gas-phase reaction MoCl5(AsH3) → MoCl5 + AsH3; ωB97M-V//PBE0-D3(BJ) (remark: this method missed its lab check); Gibbs free energy of reaction at 298 K and 1 bar: -1 kJ/mol; Gibbs free energy of reaction at 500 K and 1 bar: -32 kJ/mol; Gibbs free energy of reaction at 700 K and 1 bar: -62 kJ/mol